DFT results

trigonal HfSeTe (space group P3m1), free-standing 2D crystal, number of layers: 1 by vdW-DF-cx → near-Fermi-level density of states (DOS, window half-width ≈ 0.2 eV) 0.226 states/eV per atom